Simulation summary

r2SCAN run on ScTa2Fe3 (space group P4/mmm) finished: D(E_F) = 0.51 per eV per atom
r2SCAN run on trigonal Hf4Ga2CN (space group P-3m1, #164) finished: L* (CIELAB colour) = 77, a* coordinate in CIELAB color space = 0.00, colour coordinate b* = 0.00, CIELAB chroma C* = 0.00
r2SCAN run on Hf2Pt9Ag (space group P4/mmm) finished: ρλ product along the least favorable axis = 16.1 ×10⁻¹⁶ Ω m²
r2SCAN+U+rVV10 shifted to the HSE06 gap run on MgMn3Cl8 (space group R-3m) finished: n_⊥c (λ = 589 nm) = 1.83, refractive index along the c axis at 589 nm = 1.79